MgPd3Au12 (P4/mmm), neutral Mg-on-Au antisite (site 4 of 5), 32-atom cell, from the pure elements / DFT (PBEsol) / formation energy: -1.21 eV
Hf$_{3}$Ni$_{2}$Ge$_{3}$ (Cmcm, no. 63) / HSEsol / density of states within about 0.4 eV of the Fermi level: 0.364 states/eV per atom
Rb$_{2}$BaCd$_{2}$S$_{4}$ (C2/m, no. 12) / PET-MAD-S 1.6 (machine-learned potential) / formation energy: -1.40 eV/atom
ordered Si$_{4}$Sn$_{2.5}$Ge$_{0.5}$C (I$\bar{4}$2m, no. 121) / hybrid DFT (HSE06) (remark: doubtful: it includes the strain energy of another functional's geometry) / formation energy: 0.53 eV/atom
CoPt$_{6}$Ni$_{5}$ (P4/mmm, no. 123) / r²SCAN+rVV10 / density of states within about 0.4 eV of the Fermi level: 0.975 states/eV per atom / spin polarisation near the Fermi level: -60.61 % / largest spin moment on one atom: 2.223 μB
ordered Hg$_{0.25}$Zn$_{0.75}$S$_{0.5}$Se$_{0.5}$ (P3m1, no. 156) / DFT (r2SCAN) / lattice constant a: 3.978 Å / lattice constant c: 26.43 Å
MgPdNiO$_{4}$ (Imma, no. 74) / DFT (LDA) / density of states within about 0.4 eV of the Fermi level: 0.397 states/eV per atom / spin polarisation near the Fermi level: 29.38 % / largest spin moment on one atom: 1.372 μB
BaAgAuS$_{2}$ (C2/m, no. 12), substitutional Cd on the Au site, site fraction 1/6 / DFT (r2SCAN) / substitution energy: 0.72 eV
Pd$_{2}$Cd$_{5}$In (P3m1, no. 156) / PET-OMat-S (machine-learned potential) / shear modulus (Hill average): 22.06 GPa / Young's modulus (Hill average): 60.17 GPa / highest zone-centre vibration of the computed cell: 156.9 cm⁻¹ / Poisson's ratio (Hill average): 0.364 / longitudinal speed of sound in a polycrystal: 3.413 km/s / transverse speed of sound in a polycrystal: 1.578 km/s
tetragonal CePdAl$_{3}$ (100), 6.4 Å slab / hybrid DFT (HSE06) (remark: doubtful: it includes the strain energy of another functional's geometry) / surface energy: 1.52 J/m2
ordered Cd$_{0.6}$Zn$_{0.4}$Te$_{0.2}$Se$_{0.8}$ (Cm, no. 8) / hybrid DFT (HSE06) / volume: 27.6 Å³/atom
PtAg$_{3}$ (100) (I4/mmm, no. 139), 6.1 Å slab / r²SCAN+SOC / density of states within about 0.2 eV of the Fermi level: 0.327 states/eV per atom
Mg$_{4}$In$_{3}$ (Immm, no. 71) / DFT (r2SCAN) / volume: 22.6 Å³/atom
TaIr (I41/amd), (110) surface, 9.6 Å film / hybrid DFT (HSE06) / work function: 3.72 eV
La$_{5}$Ir$_{2}$O$_{12}$ (C2/m, no. 12), neutral O vacancy (site 1 of 4), relative to the pure elements, supercell of 38 atoms / BLYP (remark: doubtful: it includes the strain energy of another functional's geometry) / formation energy: 3.12 eV
PdAuAg$_{6}$ (P$\bar{6}$m2, no. 187), substitutional Zn on the Au site, site fraction 1/6 / PET-OMat-S (machine-learned potential) / substitution energy: 0.06 eV
Pd$_{3}$AuSn$_{6}$ (R$\bar{3}$m, no. 166) / DFT (PBEsol) (remark: without LO-TO splitting) / highest zone-center phonon: 178 cm-1
NaCr$_{5}$Se$_{8}$ (C2/m, no. 12), neutral Se vacancy (site 1 of 4), supercell of 28 atoms / N12-SX (remark: doubtful) / calculated widest gap near the Fermi level: 0.469 eV
Sr$_{4}$Sb$_{3}$ (I$\bar{4}$3d, no. 220), neutral Sb-on-Sr antisite defect, 28-atom simulation cell, Sr-rich chemical potentials / DFT (r2SCAN) / formation energy: 4.80 eV
ordered CdS$_{0.25}$Se$_{0.75}$ (010) (C2/m, no. 12), 5.9 Å slab / r²SCAN+SOC / density of states within about 0.2 eV of the Fermi level: 0.300 states/eV per atom
BaMnWO$_{6}$ (P312, no. 149) / DFT (r2SCAN) / formation energy: -2.55 eV/atom
ZrCuGa (F$\bar{4}$3m, no. 216), neutral Zr-on-Ga antisite defect, supercell of 48 atoms / DFT (r2SCAN) / mean outward shift of the defect site's first shell of neighbours: 0.044 Å / largest shift of a host atom: 0.089 Å
A15 V3Pt (Pm-3n) / r²SCAN+SOC / density of states within about 0.4 eV of the Fermi level: 1.138 states/eV per atom
CuCd$_{2}$InS$_{4}$ (I$\bar{4}$2m, no. 121) / hybrid DFT (HSE06) / electron effective mass: 0.16 m_e
MgYIn (P$\bar{6}$2m, no. 189) / TASK / density of states within about 0.4 eV of the Fermi level: 0.182 states/eV per atom
Mg3Y2Cu (R-3m), Sc substituting for Y, 1 in 8 / PET-MAD-S 1.6 (machine-learned potential) / substitution energy: 0.20 eV
Ca2SnS4 (Pbam), (100) surface, 7.0 Å film / DFT (PBEsol) / electron affinity: 4.36 eV
ordered W$_{0.5}$Mo$_{0.5}$S$_{1.5}$Se$_{0.5}$ (Cm, no. 8), 2D sheet, 1-layer / EV93 (remark: doubtful) / electron affinity: 3.83 eV
IrO2 (P42/mnm), Ca substituting for Ir, 1 in 8 / DFT (r2SCAN) / density of states within about 0.4 eV of the Fermi level: 0.523 states/eV per atom
Ti$_{2}$V$_{2}$Mn (110) (I4/mmm, no. 139), 4.3 Å slab / DFT (r2SCAN) (remark: doubtful) / mean distance to the nearest neighbour: 2.467 Å / distance between the film's outermost nuclei: 2.424 Å / shortest distance between two atoms: 2.280 Å
ordered TaW$_{0.5}$Mo$_{0.5}$S$_{4}$ (Imm2, no. 44), substitutional As on the S site (site 4 of 4), site fraction 1/16 / r²SCAN+D3(BJ) / density of states within about 0.4 eV of the Fermi level: 0.476 states/eV per atom
BaRuV2O8 (P-3m1, No. 164), Mo(V) center, 1 in every 6 substituted / hybrid DFT (HSE06) / density of states within about 0.4 eV of the Fermi level: 0.082 states/eV per atom / spin polarisation near the Fermi level: -100 % / net spin moment of the cell: 5 μB / largest spin moment on one atom: 1.090 μB